Computed values

## Sc4Se3Te3 (P2/m)
PBE+D3(BJ) results
mean atomic volume: 25.9 Å³/atom

## Pb4SSeTe2 (Pm)
rev-vdW-DF2 results
formation energy per atom: -0.47 eV per atom

## Li$_{2}$FeO$_{3}$ (C2/m, No. 12), -2% biaxial strain in the (001) plane
vdW-DF results
magnetization M: 0.33 μB per atom

## Si$_{2}$C$_{3}$ (R$\bar{3}$m, No. 166)
DFT-LDA results
density of states within about 0.2 eV of the Fermi energy: 0.201 states/eV per atom

## C11b tungsten silicide, +2% biaxial strain in the (001) plane, other dimensions held
MACE-MPA-0 (machine-learned potential) results
strain energy per atom: 24.07 meV atom⁻¹
half-trace of the in-plane stress tensor (compression negative): 13.62 GPa

## Sn$_{2}$ScTaO$_{6}$ (P4/mmm, No. 123)
DFT (PBEsol) results
remark: doubtful
direction-averaged hole mass m$_{h}$ (harmonic mean): 0.394 m_0

## HfNiSi$_{2}$ (P4/mmm, No. 123)
WC results
remark: without LO-TO splitting
ω$_{max}$(Γ): 361 cm^-1

## Ti$_{2}$S$_{3}$Se, freestanding sheet
DFT (PBE) results
remark: doubtful
ionization energy: 6.38 eV